Simulation summary

DFT (r2SCAN) run on antipolar orthorhombic (Pbca) HfO2 with V on 6.25% of the cation sites and N on 3.12% of the anion sites, stress-free, one quasi-random Hf30V2O62N2 cell (remark: not checked against measurements) finished: energy relative to the polar Pca21 phase = -5.2 meV per formula unit
DFT (r2SCAN) run on orthorhombic titanium disilicide [Fddd], V_Si–Br complex, Br neighboring 5 Ti and 9 Si, vacancy creation included, reference states: Br2(g) for added Br, elemental silicon for removed Si (remark: not checked against measurements) finished: solution energy (without zero-point energy) = 1.65 eV, solution energy (with zero-point energy) = 1.67 eV
r2SCAN+rVV10 run on SiH4 adsorbed on fluorinated α-Al2O3(0001), with 5.1 terminal F and 5.1 bridging F per nm², coverage 0.73 per nm², intact (remark: not checked against measurements) finished: adsorption energy (negative if bound) = -0.33 eV
HSE06 on r2SCAN geometries run on InGaZnO4 (amorphous, quench rate = 3 K/ps), O atom (bonded to 1 In, 1 Ga and 1 Zn; to 1 In, 1 Ga and 2 Zn without the defect; 2.53 Å from the defect) at an O vacancy holding two H (charge 0; as two H on metals; the missing O was bonded to 1 In, 1 Ga and 1 Zn; nearest metals Zn at 2.1 Å, In at 2.1 Å, Zn at 2.7 Å, Ga at 3.0 Å and Ga at 3.1 Å) (remark: such values missed their lab check; a learned potential made the glass) finished: quadrupole coupling C_Q of ¹⁷O = 4.60 MHz
r2SCAN+rVV10 run on (111)-oriented polar orthorhombic Hf0.5Zr0.5O2 (space group Pca2_1) between short-circuited (0001)-oriented ruthenium electrodes, 6 cation planes thick, ordered alloy, hcp Ru strained to fit the film, abrupt single-domain model, polarization counted from cubic fluorite, with 1/4 O removed for each outermost cation at its top interface, polarized toward the top interface (remark: not checked against measurements) finished: out-of-plane polarization in the film's middle as a share of the bulk's = 104 %
r2SCAN ΔSCF on r2SCAN+rVV10 geometries run on clean Mo(110), Si atom (in C4H12NSi; bonded to N and 2 C, and to 2 Mo of the surface) of reacted SiMe3(NMe2) (split into C4H12NSi (on Mo) and CH3 (on Mo)), surface coverage 0.89 nm⁻² (remark: its lab check passed, but had no case like this; other products may be lower) finished: core-level Si 2p3/2 binding energy (from the Fermi level, calibrated to one measured line) = 100.30 eV
RPBE//r2SCAN+rVV10 run on Ru(0001)-(2×2)-O surface (0.25 ML, hcp sites), reaction RuCp2 → Ru(C5H5)* + C5H5* (dissociative adsorption), A = 1.01 nm² per surface cell (remark: not checked against measurements) finished: adsorption energy before reaction (negative if bound) = 0.42 eV, reaction energy (from the separated reactants to the product) = 1.65 eV, reaction energy (from the separated reactants to the product, at the best site found) = 0.47 eV
ωB97X-D3(BJ) run on gaseous Mo(NCMe)2⁻, quartet, anion of: bis(acetonitrile)molybdenum finished: zero-point energy = 2.437 eV
r2SCAN+rVV10 run on a-SiO2 slab with 4.1 surface OH per nm², reaction O-H* + Ta(NMe2)5 → O-Ta(NMe2)4* + HNMe2 (Ta(NMe2)5 = pentakis(dimethylamido)tantalum), A = 1.45 nm² per cell (remark: this method missed its lab check on barriers; a lower path may exist; one patch of a glass that a learned potential made; the slab has a lower form) finished: activation barrier (from the adsorbed state) = 0.02 eV, transition-state energy (relative to the separated reactants) = -1.22 eV
HSE06 (partly with r2SCAN force constants) + T-matrix and Boltzmann transport run on beta-silicon nitride, niobium incorporated on the silicon sublattice, defects of charge +1, no scattering by free electrons or holes, mean over crystal directions (remark: the same calculation in r2SCAN missed its lab check on dopants that give free carriers; the defect's scattering is probably a little low; may not be converged in the phonon mesh; this method makes the pure crystal's conductivity far too high) finished: lattice thermal conductivity at 300 K (1e17 defects/cm³) = 203 W/(m K), lattice thermal conductivity at 300 K (1e18 defects/cm³) = 196 W/(m K), lattice thermal conductivity at 300 K (1e19 defects/cm³) = 156 W/(m K), lattice thermal conductivity at 300 K (1e20 defects/cm³) = 76.5 W/(m K)
r2SCAN+rVV10 run on amorphous HfO2 with 6.7 OH per nm², reaction O-H* + Hf(MeCp)2Me(OMe) → O-Hf(MeCp)2Me* + MeOH (Hf(MeCp)2Me(OMe) = methoxo(methyl)bis(methylcyclopentadienyl)hafnium) at a full inhibitor layer of butylphosphonic acid (bound by BuPO3H2 + OH* → PC4H10O3* + H2O; 3.3 per nm²), 1.19 nm² cell (remark: not checked against measurements; a spectator ligand has slipped on or left its metal; one patch of a glass that a learned potential made) finished: reaction energy (from the separated reactants to the adsorbed products) = 2.22 eV, reaction energy (from the separated reactants to the separated products) = 1.87 eV
transition-state theory with Eckart tunneling on ωB97M-V//ωB97X-D3(BJ) run on gas-phase insertion pathway from RhCl(CO)2 + SiF2 to Rh(SiClF2)(CO)2 (remark: this method missed its lab check on rates; in ωB97M-V at 300 °C it's limited by collisions, so only an upper bound; overstated, as the saddle lies below the reactants; may be far slower at low pressure) finished: log10 of the rate constant in cm³ molecule⁻¹ s⁻¹ (100 °C, high-pressure limit) = -9.5, log10 of the rate constant in cm³ molecule⁻¹ s⁻¹ (200 °C, high-pressure limit) = -9.5, log10 of the rate constant in cm³ molecule⁻¹ s⁻¹ (300 °C, high-pressure limit) = -9.4, log10 of the rate constant in cm³ molecule⁻¹ s⁻¹ (400 °C, high-pressure limit) = -9.4
DFT (LDA) run on anatase TiO2, (001) film at -2% biaxial strain, space group I41/amd, the ideal anatase cell's axes a ≤ b (remark: the same calculation in r2SCAN+rVV10 missed its lab check; r2SCAN+rVV10 missed a lab check of how strain shifts anatase's soft mode) finished: soft-mode frequency along a = 261 cm-1, soft-mode frequency along b = 261 cm-1, soft-mode frequency along c = 342 cm-1, soft-mode share of the ionic permittivity along a = 0.59, soft-mode share of the ionic permittivity along b = 0.59, soft-mode share of the ionic permittivity along c = 1
rev-vdW-DF2 run on reaction Rh(cod)* + O* → Rh(cyclo[CCH2CH2CHCHCH2CH2CH])* + OH* on Rh(211), cod: 1,5-cyclooctadiene (remark: this method puts whole depositions too far uphill) finished: reaction energy (each species adsorbed separately) = -0.34 eV
PBE0-D3(BJ) run on gas-phase reaction Mg(iPr)Cl → MgCl + iPr (remark: not checked against measurements) finished: bond dissociation enthalpy at 298 K = 195.6 kJ/mol, reaction entropy at 298 K and 1 bar = 161 J/(mol K)
r2SCAN ΔSCF on HSE06 geometries run on orthorhombic Hf0.5Zr0.5O2(100) on amorphous SiO2, O atom (bonded to 1 Si at 1.70 Å, 1 Zr at 2.06 Å and 1 Hf at 2.20 Å; 2.2 Å from the defect's centre; 0.1 Å into the amorphous SiO2 from the interface) at an O vacancy (charge -2; 0.3 Å into the orthorhombic Hf0.5Zr0.5O2 from the interface) in a stack (remark: atoms' shifts narrowly missed their lab check; one small model of the interface; the alloy is an ordered stand-in) finished: core-level O 1s binding-energy shift (relative to the same atom without the defect) = -1.28 eV
r2SCAN+rVV10 run on clean Pt(111), reaction Ru(tmm)(CO)3 → Ru(tmm)(CO)2* + CO* (Ru(tmm)(CO)3 = tricarbonyl(trimethylenemethane)ruthenium) at a full inhibitor layer of trimethoxy(propyl)silane (bound by Si(nPr)(OMe)3 → SiC6H15O3* + ½ H2; 1.8 per nm²), less one molecule per cell,, A = 1.67 nm² per cell finished: Bader charge of the reacting Ru atom at the transition state = 0.69 e, Bader charge of the reacting C atom at the transition state = 1.02 e
HSE06 on r2SCAN geometries run on hexagonal aluminum nitride [P63mc], I3 stacking fault, also called T2, on the (0001) plane, repeat distance 50 Å finished: calculated band gap narrowing = 0.239 eV, valence band edge relative to the perfect crystal's = 0.045 eV, conduction band edge relative to the perfect crystal's = -0.194 eV, calculated band gap without the fault = 5.596 eV
DD-PBE0 on HSE06 geometries run on 4H-SiC [P63mc], Al on Si's site next to interstitial C, 4H polytype, charge 0, spin 1/2, on the quasi-cubic site of Si, about Cs symmetry, nucleus: Al with 5 C at 1.94 to 2.17 Å, part of the defect, 2.17 Å from the atom with the most spin (remark: the isotropic part lacks core polarization) finished: isotropic ²⁷Al hyperfine coupling a = -5.78 MHz, axial ²⁷Al hyperfine coupling b (A∥ = a + 2b) = -0.33 MHz
PBE0-D3(BJ)/SMD//B3LYP-D4 run on the aqueous cleavage of the Si-H bond of SiH3-H by HF2⁻, 3 further explicit waters, etchant at 1 mol/L, associative path (remark: this method missed its lab check; the change with temperature is unreliable) finished: log10 of the Eyring rate per bond in s⁻¹ (80 °C, 1 mol/L of etchant) = 1.4
LAK on r2SCAN geometries run on amorphous indium-gallium oxide (3:1 In:Ga), In atom (bonded to 6 O at 2.09 to 2.55 Å), defect-free quenched configuration #1 (remark: such values missed their lab check, which had only other elements; a learned potential made the glass) finished: quadrupole coupling C_Q of ¹¹⁵In = 327 MHz
r2SCAN on HSE06 geometries run on wurtzite zinc oxide [P63mc], nitrogen-vacancy pair (N(O)–v(O)), charge 0, spin 1/2, about Cs symmetry, nucleus: Zn with 3 O at 1.94 to 1.95 Å, with the most spin, mean of 2 alike (remark: this charge is never the stable one) finished: quadrupole coupling eQVzz/h of ⁶⁷Zn = 38.0 MHz, net spin on the atom (in its Voronoi cell) = 0.169 electrons
DFT (PBEsol) run on lone tungsten adatom on monolayer WS2 (remark: the same calculation in r2SCAN+rVV10 missed its lab check on metal adatoms; the adatom is metastable, as it's lower once it enters or rearranges the surface) finished: adsorption energy from the free atom (negative if bound) = -1.875 eV
DFT (r2SCAN) run on amorphous 1:2:1 indium-gallium-zinc oxide, O atom (neighbours Ga at 1.85 Å (which has 4 O), In at 2.03 Å (4 O), In at 2.13 Å (5 O); 5.2 Å from the defect) at an O vacancy holding one H (charge 0; as H on metal; the missing O was bonded to 1 In and 2 Ga; nearest metals Ga at 1.9 Å, In at 2.1 Å, Ga at 2.6 Å, Zn at 2.7 Å and In at 3.3 Å) (remark: not checked against measurements; a learned potential made the glass; this form is never the stable one in HSE06) finished: isotropic ¹⁷O hyperfine coupling = -23.6 MHz, principal ¹⁷O hyperfine value (smallest in size) = -15.3 MHz, principal ¹⁷O hyperfine value (middle in size) = -15.7 MHz, principal ¹⁷O hyperfine value (largest in size) = -39.7 MHz